Calculated properties

hydrogen-covered (000-1) face of 4H-SiC with bilayer-high surface steps, reaction Al(CH3)3(g) + H* → Al(CH3)2* + CH4(g) (exchange with a surface group; the two bonds swap partners) at a surface Si atom at a step's edge, slab model with a 2.62 nm² lateral cell
functional: ωB97M-V//r2SCAN+rVV10
remark: not checked against measurements
binding energy before reaction (negative if bound): -0.77 eV
energy of the separated products relative to the separated reactants: -0.13 eV
E_rxn with the gaseous product still adsorbed, relative to the separated reactants: -0.32 eV
energy of desorption of the gaseous product: 0.19 eV

clean GaAs(001) beta2(2x4), reaction Al(CH3)3(g) → Al(CH3)2* + CH3* (dissociative adsorption) at the two atoms of one dimer (bare As and bare As), dimer in the top layer, surface cell of 2.55 nm²
functional: RPBE//r2SCAN+rVV10
remark: not checked against measurements
binding energy before reaction (negative if bound): -0.07 eV
E(product) − E(separated reactants): -0.26 eV

H-Si(110) surface with each top Si atom singly terminated, etch step (*Si)(*SiH)2SiF + HCl(g) → (*Si)(*SiH)SiClF + *SiH2 (HCl breaking the Si-Si chain bond), simulation box with 1.25 nm² in-plane area
functional: HSE06-D3(BJ)//r2SCAN+rVV10
remark: not checked against measurements
binding energy of the reactant to the surface (negative if bound): -0.24 eV
energy change on forming the product from the separated reactants: 0.10 eV

amorphous SiO2 surface bearing 4.1 OH per square nanometre, etch step (*O)3Si(OH) + HF(g) → (*O)2SiF(OH) + *OH (HF breaking the Si-O back bond, with a neighbouring group of the surface as the proton's relay), Si site with initial Si–O bond lengths of 1.60, 1.63, 1.64 and 1.64 Å, cell area 1.45 nm²
functional: ωB97M-V//r2SCAN+rVV10
remark: not checked against measurements; one patch of a glass that a learned potential made; one site of one small amorphous model; the surface is metastable, as it has a lower form
initial-state adsorption energy E_ads (negative values indicate binding): -0.59 eV

unpassivated, adsorbate-free Si(001) surface, 2×1, reaction Si3H8(g) → SiH(SiH3)2* + H* (dissociative adsorption; SiH(SiH3)2 goes to the Ge atom and H to the Si atom) at neighbouring atoms of two dimers in one row (bare Si and bare Ge), slab model with a 2.36 nm² lateral cell
functional: rev-vdW-DF2//r2SCAN+rVV10
remark: not checked against measurements
binding energy before reaction (negative if bound): -0.76 eV

β-Si3N4(0001) surface with 6.0 NH2/nm² and 6.0 NH/nm², reaction N-H* + Mo(NtBu)2(NMe2)2 → N-Mo(NtBu)2(NMe2)* + HNMe2 (first ligand exchange), slab model with a 1.50 nm² lateral cell
functional: ωB97M-V//r2SCAN+rVV10
remark: not checked against measurements
binding energy before reaction (negative if bound): -0.85 eV
energy of the separated products relative to the separated reactants: -0.79 eV
E_rxn with the gaseous product still adsorbed, relative to the separated reactants: -0.65 eV

AlN(0001):H, reaction NH3(g) + H* → NH2* + H2(g) (exchange with a surface group; the molecule's H atom bonds to the surface group's H atom, and the rest of the molecule stays on the surface) at a surface Al atom, 75% H coverage of the top-layer atoms, lateral cell area 1.00 nm²
functional: RPBE//r2SCAN+rVV10
remark: not checked against measurements
binding energy before reaction (negative if bound): -1.97 eV
energy of the separated products relative to the separated reactants: -1.11 eV
E_rxn with the gaseous product still adsorbed, relative to the separated reactants: -1.22 eV
energy of desorption of the gaseous product: 0.11 eV

amorphous HfO2 with an areal OH density of 6.7 groups/nm², reaction O-H* + Hf(NMe2)4 → O-Hf(NMe2)3* + HNMe2 (first ligand exchange), slab model with a 1.19 nm² lateral cell
functional: RPBE//r2SCAN+rVV10
remark: not checked against measurements; one patch of a glass that a learned potential made
binding energy before reaction (negative if bound): -0.07 eV
energy of the separated products relative to the separated reactants: -0.54 eV
reaction energy from separated reactants to separated products, best site found: -0.36 eV
E_rxn with the gaseous product still adsorbed, relative to the separated reactants: -0.39 eV
energy of desorption of the gaseous product: -0.15 eV

hydroxylated β-Ga2O3(010), with 5.8 terminal OH and 5.8 bridging OH per nm², reaction O-GaMe2* + N2O → O-GaMe(OMe)* + N2 (oxidant's insertion; following O-H* + GaMe3 → O-GaMe2* + CH4; the grafted Ga is bonded to one O and one OH of the surface), 1.37 nm² cell
functional: r2SCAN+rVV10
remark: not checked against measurements
binding energy before reaction (negative if bound): -0.42 eV
energy of the separated products relative to the separated reactants: -2.83 eV
reaction energy from separated reactants to separated products, best site found: -3.38 eV
E_rxn with the gaseous product still adsorbed, relative to the separated reactants: -3.04 eV
energy of desorption of the gaseous product: 0.21 eV

H/GaN(0001), with the reaction site excluded from the H coverage, reaction AlCH3(g) + NH2* → NH(AlH(CH3))* (insertion in a surface bond) at a surface Ga atom, H on 3 of every 4 surface atoms, including a neighbouring Ga, 1.05 nm² slab cell
functional: r2SCAN+rVV10
remark: not checked against measurements; the surface rearranged as it relaxed
binding energy before reaction (negative if bound): -3.91 eV
E(product) − E(separated reactants): -3.57 eV

amorphous Ta2O5 with 4.7 OH per nm², reaction O-H* + HfCp(NMe2)3 → O-Hf(C5H5)(NMe2)2* + HNMe2 (first ligand exchange), 1.27 nm² cell
functional: HSE06-D3(BJ)//r2SCAN+rVV10
remark: not checked against measurements; one patch of a glass that a learned potential made
initial-state adsorption energy ΔE_ads (negative if energetically favourable): -1.68 eV
reaction energy with reactants and products at infinite separation: -1.97 eV
overall reaction energy at the most favourable site found (isolated reactants → isolated products): -2.24 eV
net energy change for adsorption plus surface reaction, starting from separated reactants and excluding product desorption: -2.84 eV
volatile by-product desorption energy: 0.87 eV

clean Ge(001)-2×1, reaction SiH4(g) → SiH3* + H* (dissociative adsorption) at the two atoms of one dimer (bare Ge and bare Ge), 2.56 nm² cell
functional: rev-vdW-DF2//r2SCAN+rVV10
remark: not checked against measurements
binding energy before reaction (negative if bound): -0.28 eV
E(product) − E(separated reactants): -1.16 eV

amorphous Si2N2O with 1.7 NH2, 3.4 OH and 3.4 NH per nm², reaction NH2* + H2O2 → OOH* + NH3 (surface group's replacement), 1.18 nm² cell
functional: r2SCAN+rVV10
remark: not checked against measurements; one patch of a glass that a learned potential made
binding energy before reaction (negative if bound): -0.79 eV
reaction energy from separated reactants to separated products, best site found: -0.61 eV

Ir(111) clean surface, reaction H2O → OH* + H* (dissociative adsorption), slab model with a 1.02 nm² lateral cell
functional: rev-vdW-DF2//r2SCAN+rVV10
remark: not checked against measurements
binding energy before reaction (negative if bound): -0.48 eV
E(product) − E(separated reactants): -0.04 eV
E(product, best site found) − E(separated reactants): -0.10 eV

clean Si0.75Ge0.25(001)-(2×1) surface, pseudomorphically strained to Si (−1.0% strain), reaction SiH2Cl2(g) → SiHCl2* + H* (dissociative adsorption; SiHCl2 goes to the Ge atom and H to the Si atom) at the two atoms of one dimer (bare Si and bare Ge), slab model with a 2.36 nm² lateral cell
functional: r2SCAN+rVV10
remark: not checked against measurements; one random arrangement of the alloy
binding energy before reaction (negative if bound): -0.48 eV
E(product) − E(separated reactants): -2.11 eV

otherwise H-passivated C(111) diamond surface, reaction H(g) + Cl* → HCl(g) (abstraction by a radical) at a surface C atom, adjacent C-H group, surface supercell of 0.88 nm²
functional: rev-vdW-DF2//r2SCAN+rVV10
remark: not checked against measurements
binding energy before reaction (negative if bound): -0.05 eV
energy of the separated products relative to the separated reactants: -0.85 eV
E_rxn with the gaseous product still adsorbed, relative to the separated reactants: -1.04 eV
energy of desorption of the gaseous product: 0.19 eV

clean Ge0.875Sn0.125(001)-(2×1) surface, pseudomorphically strained to Ge (−1.9% strain), reaction BH3(g) → BH2* + H* (dissociative adsorption) at the two atoms of one dimer (bare Ge and bare Ge), slab model with a 2.56 nm² lateral cell
functional: HSE06-D3(BJ)//r2SCAN+rVV10
remark: not checked against measurements; one random arrangement of the alloy
binding energy before reaction (negative if bound): -1.42 eV

fluorinated α-Al2O3(0001), with 15.3 F per nm², ligand transfer F* + Si(CH3)4 → CH3* + SiF(CH3)3, which hands CH3 to a top Al atom (originally bonded to 3 O and 3 F), 1.37 nm² cell
functional: ωB97M-V//r2SCAN+rVV10
remark: not checked against measurements
initial-state adsorption energy E_ads (negative values indicate binding): -0.30 eV
energy change of reaction at infinite separation of reactants and products, using the lowest-energy form of the surface found: 1.27 eV

amorphous InGaZnO4 with 6.9 OH per nm², reaction O-Si(OEt)3* + H2O → O-Si(OH)(OEt)2* + EtOH (co-reactant's ligand exchange; following O-H* + Si(OEt)4 → O-Si(OEt)3* + EtOH; the grafted Si is bonded to one O of the surface), 1.16 nm² cell
functional: ωB97M-V//r2SCAN+rVV10
remark: not checked against measurements; one patch of a glass that a learned potential made
binding energy before reaction (negative if bound): -0.93 eV
energy of the separated products relative to the separated reactants: 0.25 eV
reaction energy from separated reactants to separated products, best site found: 0.15 eV
E_rxn with the gaseous product still adsorbed, relative to the separated reactants: -0.50 eV
energy of desorption of the gaseous product: 0.74 eV

hydroxylated wurtzite ZnO(0001) with 5.6 bridging OH/nm², reaction O-H* + InMe3 → O-InMe2* + CH4 (first ligand exchange), slab model with a 1.08 nm² lateral cell
functional: rev-vdW-DF2//r2SCAN+rVV10
remark: not checked against measurements; the polar slab has an unscreened field
binding energy before reaction (negative if bound): -1.08 eV
energy of the separated products relative to the separated reactants: -1.80 eV
reaction energy from separated reactants to separated products, best site found: -1.87 eV
E_rxn with the gaseous product still adsorbed, relative to the separated reactants: -1.99 eV
energy of desorption of the gaseous product: 0.19 eV

amorphous AlF3, ligand transfer F* + HCl → Cl* + HF, which hands Cl to a top Al atom (originally bonded to 5 F), periodic surface cell, 1.39 nm² in area
functional: ωB97M-V//r2SCAN+rVV10
remark: not checked against measurements; one site of one small amorphous model
initial-state adsorption energy E_ads (negative values indicate binding): -0.76 eV
ΔE (separated reactants → separated products): 0.30 eV
energy change from the separated reactants to the products as adsorbed, desorption not included: 0.11 eV
ΔE_des of the gaseous product: 0.18 eV